[GGA-PBEsol] MgCrCl₆ (R3̄, No. 148): incompressibility = 33 GPa